First-principles data

PBEsol run on Cs2NpBr6 in Fm-3m finished: enthalpy of formation = -1.66 eV/atom [observed: formation enthalpy = -1682.3 kJ/mol (298.15 K)]
r2SCAN run on calcium copper phosphide (CaCu4P2) in R-3m, No. 166 finished: calculated band gap = 0.00 eV
r²SCAN0 run on Cd3HgSeTe3 in P3m1, No. 156 finished: atomic volume = 33.0 Å3/atom
BEEF-vdW run on Sc-Hf-Ti-Ir compound Sc3Hf2TiIr6 in Cmmm, No. 65 finished: density of states within about 0.4 eV of the Fermi energy = 0.664 states/eV per atom
rev-vdW-DF2 run on Ba5I6Se2 in C2/m, No. 12 finished: atomic volume = 45.5 Å3/atom
LDA run on C6HCl2N3O6 in C2 finished: calculated band gap = 2.62 eV
PET-OMat-S+D3(BJ) (machine-learned potential) run on I3Si in R-3, No. 148 finished: isotropic shear modulus μ (Hill approximation) = 5.15 GPa, Hill-averaged Young's modulus = 12.66 GPa, elastic stiffness coefficient c11 = 19.93 GPa, elastic stiffness coefficient c12 = 4.59 GPa, elastic stiffness coefficient c13 = 0.23 GPa, elastic stiffness coefficient c33 = 20.61 GPa
WC run on Ti-Nb-Ru-Al compound TiNb2Ru4Al in R-3m, No. 166 (remark: doubtful: it includes the strain energy of another functional's geometry) finished: enthalpy of formation = -0.56 eV/atom
PET-OMat-S (machine-learned potential) run on titanium selenide (Ti3Se5) in C2/c, No. 15, [010] axis strained uniaxially by +1.2% finished: atomic volume = 21.2 Å3/atom
HSE03 run on niobium phosphide (NbP2) in C2/m, No. 12, (001) in-plane biaxial strain of +2% finished: atomic volume = 16.2 Å3/atom
r²SCAN-L run on zirconium nitride (Zr4N3) in Cmmm, No. 65 finished: density of states within about 0.2 eV of the Fermi energy = 0.414 states/eV per atom
r2SCAN run on AsPTa in P2/c, No. 13, [010] axis strained uniaxially by +0.8% finished: unit cell dimension a = 7.650 Å, b-axis lattice constant = 6.779 Å, cell parameter along the c axis = 9.111 Å, theoretical density = 9.284 g/cm³, nearest-neighbor distance averaged over all atoms = 2.518 Å, minimum first-shell coordination distance d_min of P = 2.244 Å